We ran HSE06 hybrid DFT on Ta on Zr's site beside an adatom of H in free-standing monolayer 1T-ZrS2 (remark: a lower bound, as the guest's own compounds aren't counted; not checked against measurements) and found that its formation energy of the neutral defect in the Zr-rich limit, with Ta and H chemical potentials taken from bcc Ta and gaseous H2 is 2.82 eV and its formation energy of the neutral defect in the S-rich limit, with Ta and H chemical potentials taken from bcc Ta and gaseous H2 is -2.47 eV.

When single Hf adatom on a freestanding 1T-PtSe2 monolayer is calculated with r2SCAN+rVV10 (remark: the same atoms are lower as another defect; not checked against measurements), the formation energy in the 0 charge state from hcp Hf is -0.13 eV.

We ran r2SCAN+rVV10 on In-for-Mo substitution in a freestanding 2H-phase MoSe2 monolayer (remark: a lower bound, as the guest's own compounds aren't counted; not checked against measurements) and found that its formation energy of the neutral defect (Mo-rich, In from solid In) is 4.06 eV and its formation energy of the neutral defect (Se-rich, In from solid In) is 2.01 eV.

When Ru on W's site beside a vacancy of S in free-standing monolayer 2H-WS2 is calculated with r2SCAN+rVV10 (remark: a lower bound, as the guest's own compounds aren't counted; not checked against measurements), the E_form (neutral, W-rich, hcp Ru reservoir) is 3.06 eV and the E_form (neutral, S-rich, hcp Ru reservoir) is 1.78 eV.

When Sb on Sn's site in free-standing monolayer 1T-SnSe2 is calculated with HSE06 hybrid DFT (remark: a lower bound, as the guest's own compounds aren't counted; not checked against measurements), the formation energy of the neutral defect (Sn-rich, Sb from solid Sb) is 0.93 eV and the formation energy of the neutral defect (Se-rich, Sb from solid Sb) is -0.29 eV.

When Sb-for-S substitution in a freestanding 2H-phase MoS2 monolayer is calculated with r2SCAN+rVV10 (remark: not checked against measurements), the neutral-defect formation energy with μ_Sb from solid Sb and μ_S from α-S is 2.55 eV.

When substrate-free 1L 2H-WSe2 with one Si adatom is calculated with r2SCAN+rVV10 (remark: not checked against measurements), the formation energy when neutral (from diamond-structure Si) is 3.61 eV.

We ran HSE06 hybrid DFT on substitutional S on the Ga site in freestanding GaS monolayer (remark: not checked against measurements) and found that its formation energy when neutral (from α-S and solid Ga) is 3.39 eV, its E^f(q = 0) at the Ga-rich limit is 4.94 eV and its E^f(q = 0) at the S-rich limit is 1.84 eV.

We ran r2SCAN+rVV10 on substitutional Al on the In site in freestanding InSe monolayer (remark: a lower bound, as the guest's own compounds aren't counted; not checked against measurements) and found that its formation energy of the neutral defect, In-rich, relative to face-centred cubic Al is -0.40 eV and its formation energy of the neutral defect, Se-rich, relative to face-centred cubic Al is -1.60 eV.

When O on B's site beside Cl on N's site in free-standing monolayer h-BN is calculated with r2SCAN+rVV10 (remark: the same atoms are lower as another defect; depends on the cell's size; not checked against measurements), the formation energy when neutral (from O2 gas, Cl2 gas, α-B and N2 gas) is 7.08 eV.

When Ti-for-Te substitution in a freestanding 2H-phase MoTe2 monolayer is calculated with rev-vdW-DF2 (remark: not checked against measurements), the formation energy when neutral (from hcp Ti and solid Te) is 1.98 eV.

When Zn on Ga's site in free-standing monolayer GaSe is calculated with r2SCAN+rVV10 (remark: a lower bound, as the guest's own compounds aren't counted; not checked against measurements), the E_form (neutral, Ga-rich, hcp Zn reservoir) is 0.94 eV and the E_form (neutral, Se-rich, hcp Zn reservoir) is -0.32 eV.

When substitutional Cl on the O site in freestanding BiOCl monolayer is calculated with r2SCAN+rVV10 (remark: the same atoms are lower as another defect; not checked against measurements), the formation energy when neutral (from Cl2 gas and O2 gas) is 3.76 eV.

When the opposite-side S divacancy in free-standing 1T-phase monolayer PtS2 is calculated with rev-vdW-DF2 (remark: not checked against measurements), the neutral-defect formation energy with μ_S from α-S is 4.05 eV, the E^f(q = 0) at the Pt-rich limit is 3.06 eV and the E^f(q = 0) at the S-rich limit is 4.05 eV.

When substitutional O on the Te site in freestanding GaTe monolayer is calculated with r2SCAN+rVV10 (remark: a lower bound, as the guest's own compounds aren't counted; not checked against measurements), the ΔE_f, neutral charge state, Ga-rich, O supplied by O2 gas is -2.21 eV and the ΔE_f, neutral charge state, Te-rich, O supplied by O2 gas is -1.49 eV.

When single N adatom on a freestanding 1T-HfS2 monolayer is calculated with r2SCAN+rVV10 (remark: the same atoms are lower as another defect; not checked against measurements), the defect formation energy in the neutral charge state, with the chemical potential set by N2 gas is 3.13 eV.

We ran HSE06 hybrid DFT on Zr-substitutional W in freestanding ML 1T-ZrSe2 (remark: not checked against measurements) and found that its formation energy when neutral (from bcc W and hcp Zr) is 4.44 eV.

When an extra Pd atom on the surface of free-standing pentagonal monolayer PdSe2 is calculated with r2SCAN+rVV10 (remark: not checked against measurements), the ΔH_f(q = 0) vs fcc Pd is 1.47 eV, the E^f(q = 0) at the Se-rich limit is 1.97 eV and the E^f(q = 0) at the Pd-rich limit is 1.47 eV.

When Hf-substitutional Zr in freestanding ML 1T-HfSe2 is calculated with r2SCAN+rVV10 (remark: a lower bound, as the guest's own compounds aren't counted; not checked against measurements), the E_form (neutral, Hf-rich, hcp Zr reservoir) is -0.08 eV and the E_form (neutral, Se-rich, hcp Zr reservoir) is -4.48 eV.

When Si_int inside the layer in free-standing MoSi2N4 monolayer is calculated with HSE06 hybrid DFT (remark: the same atoms are lower as another defect; not checked against measurements), the formation energy when neutral (from diamond-structure Si) is 7.53 eV.